Simulation summary

Crystal	Symmetry	Case	Functional	Remark	Result	measured
Ir7Zr	Fm-3m	-	DFT-LDA	-	Poisson's ratio (Hill) 0.253; longitudinal acoustic velocity (polycrystalline average) 5.550 km/s; polycrystalline transverse sound velocity 3.191 km/s; Debye temperature derived from elastic moduli 434.1 K	-
F6Hg2Mg	P-31m	-	GGA-PBEsol	doubtful	Poisson's ratio (Hill) 0.404; polycrystalline transverse sound velocity 1.526 km/s; Debye temperature derived from elastic moduli 213.6 K	-
Te2Ti	Pa-3	-	rev-vdW-DF2	-	Poisson's ratio (Hill) 0.334; longitudinal acoustic velocity (polycrystalline average) 4.034 km/s; polycrystalline transverse sound velocity 2.013 km/s; Debye temperature derived from elastic moduli 226.0 K	-
WZn6	Fm-3m	-	r²SCAN	-	Poisson's ratio (Hill) 0.294; longitudinal acoustic velocity (polycrystalline average) 4.628 km/s; polycrystalline transverse sound velocity 2.499 km/s; Debye temperature derived from elastic moduli 331.0 K	-
Pt4Cd3Al	I4/mmm	-	r²SCAN	doubtful	Poisson's ratio (Hill) 0.342; longitudinal acoustic velocity (polycrystalline average) 4.135 km/s	-
Sc4SiTe3	Pm-3m	-	GAM	-	Poisson's ratio (Hill) 0.275; longitudinal acoustic velocity (polycrystalline average) 4.507 km/s; polycrystalline transverse sound velocity 2.513 km/s; Debye temperature derived from elastic moduli 287.2 K	-
BaBiK	F-43m	-	CAM-B3LYP	-	Poisson's ratio (Hill) 0.267; longitudinal acoustic velocity (polycrystalline average) 2.779 km/s; polycrystalline transverse sound velocity 1.567 km/s; Debye temperature derived from elastic moduli 141.8 K	-
Sr2LuFeO6	Fm-3m	-	HSE	-	Poisson's ratio (Hill) 0.278; longitudinal acoustic velocity (polycrystalline average) 6.316 km/s; polycrystalline transverse sound velocity 3.505 km/s; Debye temperature derived from elastic moduli 498.2 K	-
fcc Ar	Fm-3m	-	HSE06+D3	-	Poisson's ratio (Hill) 0.279	Poisson's ratio 0.27 (solid, 60 K, sonic)
S3SnSr	Pm-3m	at 12 GPa	r²SCAN	-	Poisson's ratio (Hill) 0.319; longitudinal acoustic velocity (polycrystalline average) 6.259 km/s; polycrystalline transverse sound velocity 3.224 km/s; Debye temperature derived from elastic moduli 384.9 K	-
NbW2	Fd-3m	-	r²SCAN	-	Poisson's ratio (Hill) 0.353; longitudinal acoustic velocity (polycrystalline average) 5.031 km/s; polycrystalline transverse sound velocity 2.395 km/s; Debye temperature derived from elastic moduli 309.1 K	-
GaS8Sn4	F-43m	-	GGA-PBEsol	-	Poisson's ratio (Hill) 0.383; longitudinal acoustic velocity (polycrystalline average) 3.780 km/s; polycrystalline transverse sound velocity 1.648 km/s; Debye temperature derived from elastic moduli 194.4 K	-